crystal  space group  system  functional  remark  E − E(R3m) [meV atom⁻¹]
Mg2SeTe  P4/mmm  -  r2SCAN+D3(BJ)  -  31.49
zinc-blende GeC  -  -  PBEsol  -  -0.09
ZnHOF  Pmn21  -  LDA  doubtful: it includes the strain energy of another functional's geometry  -5.95
cubic perovskite SnHfO3  -  -  HSE06  doubtful: it includes the strain energy of another functional's geometry  168.0
GeTe  Pnma  -  rVV10  -  20.48
Zn2SSe  P3m1  -  PBEsol  -  3.29
rock-salt InSe  Fm-3m  -  LDA  doubtful  33.70
V2GaC  P63/mmc  -  HSE12s  doubtful: it includes the strain energy of another functional's geometry  -11.87
CdZnTe2  P3m1  -  r²SCAN  -  4.32
AlTe  R-3m  started as C2/m  r2SCAN+rVV10  -  2.01
Te2Se  Pnnm  -  PET-OMat-S+D3(BJ) (machine-learned potential)  -  69.17